Calculated properties

Compound	Symmetry	Method	Distance to the convex hull [meV atom⁻¹]	E<sub>coh</sub> per atom [eV/atom]	Calculated density [g cm⁻³]
Ba<sub>2</sub>La<sub>2</sub>Si<sub>4</sub>O<sub>13</sub>	P-1	DFT (r2SCAN)	0.0	6.60	4.89